First-principles data

Calculations on the (2 1 0) facet of RbPd$_{4}$S$_{2}$ (P4$_{2}$/mnm, no. 136) with r2SCAN yield an E$_{surf}$ of 0.51 J m⁻².

Calculations on the (1 0 0) facet of CuBe (Pm$\bar{3}$m, no. 221) with r2SCAN yield an E$_{surf}$ of 2.08 J m⁻².

With r2SCAN, we obtain for the (0001) facet of minrecordite (CaZn(CO$_{3}$)$_{2}$) an E$_{surf}$ of 0.74 J m⁻².

Calculations on the (1 0 1) facet of Lu$_{17}$Al$_{6}$WO$_{36}$ (P1, no. 1) with r2SCAN (remark: may be polar) yield an E$_{surf}$ of 1.62 J m⁻².

Calculations on the (01$\bar{1}$5) facet of ScTi$_{2}$N$_{2}$ (R$\bar{3}$m, no. 166) with r²SCAN+rVV10 yield an E$_{surf}$ of 1.88 J m⁻².

With r²SCAN+rVV10, we obtain for the (1 0 2) facet of Ga$_{4}$GeAs$_{2}$S (I$\bar{4}$2m, no. 121) an E$_{surf}$ of 0.85 J m⁻².

Calculations on the (1 1 1) facet of SrSn$_{3}$Se$_{4}$ (Pm, no. 6) with r²SCAN+rVV10 yield an E$_{surf}$ of 0.45 J m⁻².

Calculations on the (1 $\bar{1}$ 0) facet of Cu$_{2}$VO$_{3}$(AsO$_{4}$) (P$\bar{1}$, no. 2) with r²SCAN+U+rVV10 (remark: perhaps lowered by a distortion) yield an E$_{surf}$ of 0.73 J m⁻².